Li<sub>5</sub>CuO<sub>4</sub> (C2/m), ε<sub>biax</sub> = -1% in the (100) plane by HSE -> longest distance from O to its first shell of neighbours 1.959 Å, strain normal to the (100) plane 0.759 %
ZnTiO3 (P-1), +2% biaxial strain in the (001) plane by r²SCAN -> longest distance from O to its first shell of neighbours 2.247 Å, strain normal to the (001) plane -2.186 %
α-Bi<sub>2</sub>SeO<sub>5</sub> by r2SCAN+D3(BJ) -> longest distance from O to its first shell of neighbours 2.441 Å
beta-Ga2O3 (C2/m), -1.5% biaxial strain in the (010) plane by r²SCAN -> longest distance from O to its first shell of neighbours 2.072 Å, strain normal to the (010) plane 0.943 %
wolframite-type MgWO<sub>4</sub> (P2/c), ε<sub>biax</sub> = -2% in the (001) plane by HSE -> longest distance from O to its first shell of neighbours 2.109 Å, strain normal to the (001) plane 1.369 %
SnSe<sub>2</sub>O<sub>6</sub> (P2<sub>1</sub>/c), ε<sub>biax</sub> = +2.4% in the (100) plane by HSE -> longest distance from O to its first shell of neighbours 1.701 Å, strain normal to the (100) plane -1.681 %
LuWO<sub>4</sub> (P2/c), at 10 GPa by r²SCAN -> longest distance from O to its first shell of neighbours 2.402 Å, change in volume -5.308 %
ZrGeO4 (Cmmm) by r²SCAN -> longest distance from O to its first shell of neighbours 2.119 Å